First-principles data

When AlCo4Hf3 in R-3m is calculated with DFT (PBEsol), the enthalpy of formation is -0.47 eV/atom.